DFT results

We ran harmonic transition-state theory on r2SCAN+rVV10//rev-vdW-DF2 on Rh(acac)3* -> Rh(acac)2* + acac* on Rh(211), CH3 precoverage 0.6 per nm² (1.78 nm² cell, acac: acetylacetonate) (remark: the same calculation in rev-vdW-DF2 missed its lab check on clean surfaces' barriers; the energy of spin polarization is rev-vdW-DF2's; any barrier to entering the layer is left out; DFT didn't follow the whole path; the slab's lower magnetic state isn't used; may be too fast, as any rise to the separated fragments isn't counted) and found that its log10 of the reaction probability per collision from the gas (300 °C, if the layer doesn't block it) is 0.0.

We ran harmonic transition-state theory on rev-vdW-DF2 on N2H4(ads) → NH2NH(ads) + H(ads) on Mo(110) at a C6H6 precoverage of 1.1 nm⁻² (1.75 nm² cell) (remark: this method missed its lab check on clean surfaces' barriers; any barrier to entering the layer is left out) and found that its log10 of the reaction probability per collision from the gas (300 °C, if the layer doesn't block it) is 0.0.

We ran harmonic transition-state theory on rev-vdW-DF2 on CH3CH2I* → CH3CHI* + H*, Ru(0001), 1.9 chd nm⁻² precoverage (1.59 nm² cell, chd: 1,3-cyclohexadiene) (remark: this method missed its lab check on clean surfaces' barriers; any barrier to entering the layer is left out; only an estimate, as no saddle converged; further bonds break past the saddle) and found that its log10 of the reaction probability per collision from the gas (300 °C, if the layer doesn't block it) is -3.9.

When the reaction IrCp(CO)2* → Ir(CO)2* + (Cp)* on Ir(111) precovered with 5.6 CO per nm² (1.61 nm² cell) is calculated with harmonic transition-state theory on rev-vdW-DF2 (remark: this method missed its lab check on clean surfaces' barriers; may be too fast, as any rise to the separated fragments isn't counted), the log10 of the reaction probability per collision from the gas (300 °C, if the layer doesn't block it) is 0.0.

We ran harmonic transition-state theory on r2SCAN+rVV10//rev-vdW-DF2 on the reaction AlI3* → AlI2* + I* on Al-terminated γ-TiAl(110) precovered with 3.7 CH3CH(CH3)O per nm² (1.37 nm² cell) (remark: the same calculation in rev-vdW-DF2 missed its lab check on clean surfaces' barriers; the saddle has no imaginary mode on a rigid slab; the layer rearranges into a higher form than its reference, and a lower one may exist; the search may have missed a lower arrangement of the layer; the barrier may be too low, as DFT didn't follow the whole path; any barrier to entering the layer is left out; an earlier saddle may be higher; the slab's lower magnetic state isn't used; may be too fast, as any rise to the separated fragments isn't counted) and found that its log10 of the reaction probability per collision from the gas (300 °C, if the layer doesn't block it) is -0.1.

When the reaction Ru(C6H6)(chd)* → Ru(cyclo[CCHCHCHCHCH])(chd)* + H* on Al-terminated RuAl(100) precovered with 1.9 CH3CH(CH2)CH3 per nm² (1.61 nm² cell, chd: 1,3-cyclohexadiene) is calculated with harmonic transition-state theory on rev-vdW-DF2 (remark: this method missed its lab check on clean surfaces' barriers; the barrier may be too low, as DFT didn't follow the whole path; any barrier to entering the layer is left out; may be too fast, as any rise to the separated fragments isn't counted), the log10 of the reaction probability per collision from the gas (300 °C, if the layer doesn't block it) is -2.0.

We ran harmonic transition-state theory on RPBE//rev-vdW-DF2 on the reaction MoOCl4* → MoCl4* + O* on Si-terminated Mo3Si(110) precovered with 14.8 H per nm² (1.35 nm² cell) (remark: the saddle has no imaginary mode on a rigid slab; the layer rearranges into a higher form than its reference, and a lower one may exist; any barrier to entering the layer is left out; the saddle is mainly another motion than the bond's breaking; may be too fast, as any rise to the separated fragments isn't counted) and found that its log10 of the reaction probability per collision from the gas (300 °C, if the layer doesn't block it) is -4.8.

When the reaction NiCp2* → Ni(Cp)* + (Cp)* on Ni/Si-terminated NiSi(111) precovered with 2.6 N(CH3)2 per nm² (1.54 nm² cell) is calculated with harmonic transition-state theory on rev-vdW-DF2 (remark: this method missed its lab check on clean surfaces' barriers; any barrier to entering the layer is left out; only an estimate, as no saddle converged; may be too fast, as any rise to the separated fragments isn't counted), the log10 of the reaction probability per collision from the gas (300 °C, if the layer doesn't block it) is -7.8.

We ran harmonic transition-state theory on rev-vdW-DF2 on the reaction Al(hfac)Cl2* → AlCl2* + hfac* on Al/Cu-terminated θ-CuAl2(101) (hfac: hexafluoroacetylacetonate) (remark: this method missed its lab check on barriers; DFT didn't follow the whole path) and found that its log10 of the reaction probability per collision from the gas (300 °C) is -0.1.

We ran harmonic transition-state theory on rev-vdW-DF2 on TaCl5* → TaCl4* + Cl* on Ta-precovered, Al-terminated Al3Ta(110) (17.9 Ta/nm²) (1.4 nm² cell) (remark: this method missed its lab check on clean surfaces' barriers; may be too fast, as any rise to the separated fragments isn't counted; further bonds break past the saddle) and found that its log10 of the reaction probability per collision from the gas (300 °C) is 0.0.

When the SiH2Cl2* → SiH2Cl* + Cl* step on Si-terminated TaSi2(10-12) at a CH3 precoverage of 7.9 nm⁻² (1.53 nm² cell) is calculated with harmonic transition-state theory on r2SCAN+rVV10//rev-vdW-DF2 (remark: the same calculation in rev-vdW-DF2 missed its lab check on clean surfaces' barriers; the layer has a lower arrangement that the search missed; the surface itself rearranges; the layer rearranges into a higher form than its reference, and a lower one may exist; the barrier may be far too high, as the top wasn't joined to the reactant; no saddle, as the path falls straight to the products; further bonds break past the saddle), the log10 of the reaction probability per collision from the gas (300 °C, if the layer doesn't block it) is -21.2.